Calculated properties

Formula  Space group  Method  Volume [Å³/atom]
RbLiSe  P4/nmm  PET-OMAD-S (machine-learned potential)  25.8
HgZn4Te4S  I-4  LDA  26.4